r²SCAN gives a B vacancy defect adjacent to substitutional Si on the B site in h-BN [P6₃/mmc, No. 194] (defect charge -2, lattice constants taken from experiment) a Bader atomic charge at a single N site (distance to defect centre: 0.8 Å) of -2.22 e, a Bader atomic charge at a single B site (distance to defect centre: 1.8 Å) of 2.23 e, a Bader atomic charge at a single B site (distance to defect centre: 2.2 Å) of 2.24 e, a Bader atomic charge at a single N site (distance to defect centre: 2.3 Å) of -2.13 e, a Bader atomic charge at a single N site (distance to defect centre: 2.4 Å) of -2.26 e and a Bader atomic charge at a single N site (distance to defect centre: 2.6 Å) of -2.26 e.

r2SCAN+rVV10//rev-vdW-DF2 predicts that the reaction HCOOH* → HCO* + OH* on Ru(0001) precovered with 1.3 cod per nm² (1.59 nm² cell, cod: 1,5-cyclooctadiene) (remark: the same calculation in rev-vdW-DF2 missed its lab check on clean surfaces' barriers; any barrier to entering the layer is left out) has an Ea,app (from the gas-phase reactant) of -0.75 eV.

optB88-vdW//rev-vdW-DF2 gives the reaction Al(EtCp)Cl2* → Al(EtCp)Cl* + Cl* on Al-terminated NiAl(100) (remark: this method puts whole depositions too far uphill; an adsorbate's ring lies on the surface, and has nearly left its metal) a reaction energy relative to isolated adsorbed species, without coadsorbate interactions of -0.18 eV.

r²SCAN gives a native O interstitial adjacent to a native O interstitial in cubic O₃Y₂ (charge -2, C1 symmetry, local vibrational mode: the highest of 4, mainly a stretch of O-O) (remark: its lab check passed, but had no case like this) a ¹⁶O → ¹⁸O isotope shift of the harmonic frequency (both defect O atoms substituted) of -23.3 cm⁻¹ and a harmonic ¹⁶O → ¹⁸O isotope shift for an O atom 1.48 Å from the defect O atom of -26.8 cm⁻¹.